formula; symmetry; case; functional; remark; result
a-InZnO (In:Zn = 1:2); -; O atom (bonded to 1 In and 3 Zn at 1.99 to 2.20 Å) (the higher in coupling of 2 such), pristine, quenched model 1; r2SCAN; "such values missed their lab check; a learned potential made the glass; the sign means little, as η is near 1"; "C_Q (e²qQ/h) of ¹⁷O 2.53 MHz; quadrupolar asymmetry 0.96"
Nb–Ag pair (neutral atoms, isolated); -; lowest-energy state found, zero impact parameter, as a function of c.m. collision energy; scalar-relativistic ωB97M-V; not checked against measurements; "distance of closest approach at 1000 eV 0.689 angstrom; distance of closest approach at 3000 eV 0.4877 angstrom"
beta-silicon nitride; -; missing N atom neighboring a C-for-N substitution, charge -1, spin 1/2, on the N site with 3 Si at a mean 1.73 Å and the N site with 3 Si at a mean 1.74 Å, about Cs symmetry, nucleus: Si with 2 N at 1.77 Å and 1 C at 1.78 Å, 3.0 Å from the atom with the most spin; HSE06; the isotropic part lacks core polarization; "Fermi-contact hyperfine coupling a for silicon-29 -255 MHz; axial component b of the ²⁹Si hyperfine tensor (A∥ = a + 2b) -13.8 MHz"
gas-phase reaction HfCp2(NH2)2 → HfCp2(NH2) + NH2; -; -; PBE0-D3(BJ); not checked against measurements; "enthalpy of bond dissociation at 298 K 346.8 kJ/mol; ΔS_rxn at 298 K and 1 bar 159 J/(mol K)"
Sb in place of one W atom 3.1 Å below the Si-terminated tetragonal WSi2(112) surface; -; -; rev-vdW-DF2; metastable, as a structure with a displaced host atom lies over 1 eV lower; "Sb height above the topmost atoms of the clean surface -2.68 angstrom; off-centre displacement of the antimony atom 0.48 angstrom; minimum Sb–Si interatomic distance 2.73 angstrom; minimum Sb–W interatomic distance 2.90 angstrom; net Bader charge of Sb 0.18 e; maximum displacement of the host atoms 1.11 angstrom"
the gas-phase dissociative electron attachment e⁻ + BCl2(OEt) → BCl2 + OEt⁻; -; -; B2GP-PLYP-D3(BJ)//ωB97X-D3(BJ); not checked against measurements; 0 K thermochemical limit for the reaction 4.20 eV
orthorhombic CaPdPb; Pnma, no. 62; at the r2SCAN equilibrium geometry, lattice constants ordered b < a < c; PBEsol + Boltzmann transport with a constant mean free path; not checked against measurements; "orbital contribution to the transverse MR ratio (3-axis avg., B·λ = 100 T·nm) 2.7 %; orbital contribution to the transverse MR ratio (3-axis avg., B·λ = 1000 T·nm) 50 %; relative resistivity change from orbital motion in a longitudinal magnetic field, averaged over three axes at Bℓ = 100 T nm 1.0 %; relative resistivity change from orbital motion in a longitudinal magnetic field, averaged over three axes at Bℓ = 1000 T nm 17 %"
clean TiN(100); -; "tricarbonyl(trimethylenemethane)ruthenium adsorbed on a full inhibitor layer of trichloro(propyl)silane (bound by Si(nPr)Cl3 → SiC3H7Cl2* + Cl*; 1.7 per nm²), supercell area of 1.78 nm²"; transition-state theory on optB88-vdW//r2SCAN+rVV10; "not checked against measurements; with estimated vibrations"; "activation energy for molecular desorption from the Arrhenius equation at 250 °C 1.21 eV; log10 of the first-order rate constant for molecular desorption in s⁻¹ at 150 °C 5.0; log10 of the first-order rate constant for molecular desorption in s⁻¹ at 250 °C 7.7; log10 of the first-order rate constant for molecular desorption in s⁻¹ at 350 °C 9.6"
wurtzite GaN with Li on 2.08% of the cation sites and Zr on 4.17% of the cation sites; -; stress-free, one quasi-random Ga45Zr2LiN48 cell; r2SCAN+rVV10; -; "mean BEC of Ga perpendicular to c 2.65 e; mean transverse (Born) effective charge Z*T of Ga for displacement and polarization along c 2.78 e; mean BEC of Zr perpendicular to c 3.76 e; mean transverse (Born) effective charge Z*T of Zr for displacement and polarization along c 4.24 e; mean BEC of Li perpendicular to c 0.94 e; mean transverse (Born) effective charge Z*T of Li for displacement and polarization along c 1.02 e"
Si-rich a-SiN:H with 13 at.% H (Si52N56H16 model); -; reaction Si-N + H2 → Si-H + H-N of one molecule with one Si-N bond, for one representative 1.75 Å Si–N bond, attacked Si coordinated by 4 N, leaving N by 3 Si, at 125° and 127° to the breaking bond; transition-state theory on r2SCAN+rVV10; "not checked against measurements; the glass is a bond-switching model; other bonds change too; may be several orders of magnitude too high; the highest of 2 saddles; a higher saddle may lie on the way; no tunnelling or back reaction"; "log10(k/s⁻¹) at 25 °C, with the molecule already next to the bond -36.9; base-10 logarithm of the per-bond reaction rate in s⁻¹ under equilibrium with the gas phase (p = 1 bar, T = 25 °C) -38.7"
RuCl adsorbed on Ru(0001) precovered with 11.8 O per nm²; -; 1.02 nm² cell; rev-vdW-DF2; this method missed its lab check on clean surfaces; "formation energy, ΔE_form, using solid Ru, HCl gas and H2 gas as references 0.88 eV; coverage-induced change in adsorption energy from the clean surface (positive if weaker) 1.15 eV"
As–Kr pair (neutral atoms, isolated); -; lowest-energy state found, with respect to the isolated atoms; scalar-relativistic ωB97M-V; not checked against measurements; "potential energy of interaction with the atoms 2.2 Å apart 2.332 eV; potential energy of interaction with the atoms 2.4 Å apart 1.687 eV; potential energy of interaction with the atoms 2.6 Å apart 1.078 eV; potential energy of interaction with the atoms 2.8 Å apart 0.578 eV; potential energy of interaction with the atoms 3 Å apart 0.297 eV; potential energy of interaction with the atoms 3.25 Å apart 0.117 eV"